| crystal | symmetry | system | functional | E_strain [meV per atom] | average in-plane stress (σxx + σyy)/2 (tensile > 0) [GPa] |
|---|---|---|---|---|---|
| Br₄Cs₂Pb | C2/m | under biaxial strain of +2% in the (010) plane, other dimensions fixed | GGA-PBEsol | 3.326 | 0.646 |